Computed values

PET-OMat-S (machine-learned potential) gives MgTi2LaC in P4/mmm, #123 a shear modulus (VRH average) of 37.54 GPa, a Young's modulus (Voigt–Reuss–Hill average) of 97.44 GPa, a C11 of 149.3 GPa, a C12 of 76.58 GPa, a C13 of 23.87 GPa and a C33 of 176.7 GPa.

PBEsol gives Pb2SnO6 in C2/m, #12 a shear modulus (VRH average) of 30.64 GPa, a Young's modulus (Voigt–Reuss–Hill average) of 82.17 GPa, a frequency of the highest optical mode at Γ in the computed cell of 669.4 cm⁻¹, a mixing energy relative to PbO2 and SnO2 in the C2/m structure of 3.833 meV per atom, a νH of 0.341 and an aggregate compressional wave velocity VP of 3.928 km s⁻¹.

PET-OMAD-S (machine-learned potential) gives PtNiSc2Sb2 in P-4m2, #115 a shear modulus (VRH average) of 59.35 GPa, a Young's modulus (Voigt–Reuss–Hill average) of 151.0 GPa, a frequency of the highest optical mode at Γ in the computed cell of 268.5 cm⁻¹, a mixing energy relative to ScPtSb and ScNiSb in the F-43m structure of 10.14 meV per atom, a νH of 0.273 and an aggregate compressional wave velocity VP of 4.798 km s⁻¹.

PET-OMAD-S (machine-learned potential) gives PtPd2In in P4/mmm a shear modulus (VRH average) of 52.73 GPa, a Young's modulus (Voigt–Reuss–Hill average) of 143.1 GPa, a C11 of 208.0 GPa, a C12 of 150.4 GPa, a C13 of 142.8 GPa and a C33 of 209.2 GPa.

PET-OMat-S (machine-learned potential) gives LaCaTeSe in R3m, #160 a shear modulus (VRH average) of 28.44 GPa, a Young's modulus (Voigt–Reuss–Hill average) of 71.54 GPa, a C11 of 85.75 GPa, a C12 of 25.09 GPa, a C13 of 37.18 GPa and a C33 of 72.82 GPa.

PBEsol gives PtSnSe4 in Imma, #74 a shear modulus (VRH average) of 22.80 GPa, a Young's modulus (Voigt–Reuss–Hill average) of 56.56 GPa, a νH of 0.240, an aggregate compressional wave velocity VP of 3.094 km s⁻¹ and a S-wave velocity of the polycrystalline material of 1.809 km s⁻¹.

PBEsol gives PbOsNbLi in F-43m, #216 a shear modulus (VRH average) of 58.31 GPa, a Young's modulus (Voigt–Reuss–Hill average) of 156.7 GPa, a C11 of 221.7 GPa, a C12 of 139.9 GPa and a C44 of 73.96 GPa.

PET-OMat-S (machine-learned potential) predicts that In2Ni6N in Fm-3m, #225 has a shear modulus (VRH average) of 47.90 GPa, a Young's modulus (Voigt–Reuss–Hill average) of 130.2 GPa, a C11 of 192.4 GPa, a C12 of 134.9 GPa, a C44 of 67.44 GPa and a νH of 0.359.

SevenNet-l3i5 (machine-learned potential) gives ZnCa4Se5 in I-4m2, #119 a shear modulus (VRH average) of 7.84 GPa, a Young's modulus (Voigt–Reuss–Hill average) of 22.00 GPa, a C11 of 49.25 GPa, a C12 of 25.94 GPa, a C13 of 35.48 GPa and a C33 of 46.13 GPa.

SevenNet-0 (machine-learned potential) gives Sn2GeSi5 in P-42m a shear modulus (VRH average) of 26.67 GPa, a Young's modulus (Voigt–Reuss–Hill average) of 70.42 GPa, a C11 of 96.37 GPa, a C12 of 48.39 GPa, a C13 of 51.71 GPa and a C33 of 90.96 GPa.

PET-OMAD-S (machine-learned potential) predicts that Tl2PBi in I-42d, #122 has a shear modulus (VRH average) of 13.37 GPa, a Young's modulus (Voigt–Reuss–Hill average) of 35.93 GPa, a C11 of 49.53 GPa, a C12 of 33.94 GPa, a C13 of 32.49 GPa and a C33 of 48.46 GPa.

PET-OMat-S (machine-learned potential) gives In3MoNb2Hf6 in Cmmm, #65 a shear modulus (VRH average) of 47.92 GPa, a Young's modulus (Voigt–Reuss–Hill average) of 125.7 GPa, a νH of 0.311, an aggregate compressional wave velocity VP of 3.934 km s⁻¹, a S-wave velocity of the polycrystalline material of 2.061 km s⁻¹ and a ΘD (elastic) of 249.5 K.

r2SCAN predicts that Zn2MgSeTeS in Cm, #8 has a shear modulus (VRH average) of 23.66 GPa, a Young's modulus (Voigt–Reuss–Hill average) of 62.26 GPa, a νH of 0.316, an aggregate compressional wave velocity VP of 4.460 km s⁻¹ and a S-wave velocity of the polycrystalline material of 2.314 km s⁻¹.

MACE-MPA-0+D3(BJ) (machine-learned potential) gives LaAcCs2TeS3 in Pm, #6 a shear modulus (VRH average) of 18.32 GPa, a Young's modulus (Voigt–Reuss–Hill average) of 46.46 GPa, a νH of 0.268, an aggregate compressional wave velocity VP of 3.382 km s⁻¹, a S-wave velocity of the polycrystalline material of 1.904 km s⁻¹ and a ΘD (elastic) of 192.5 K.

PBEsol gives CdCuAgSiTe4 in I-4, #82 a shear modulus (VRH average) of 18.84 GPa, a Young's modulus (Voigt–Reuss–Hill average) of 50.46 GPa, a C11 of 69.58 GPa, a C12 of 44.66 GPa and a C13 of 44.49 GPa.

PET-OMAD-S (machine-learned potential) predicts that HfV2C2 in R-3m has a shear modulus (VRH average) of 111.1 GPa, a Young's modulus (Voigt–Reuss–Hill average) of 284.4 GPa, a C11 of 419.9 GPa, a C12 of 108.1 GPa, a C13 of 123.0 GPa and a C33 of 388.3 GPa.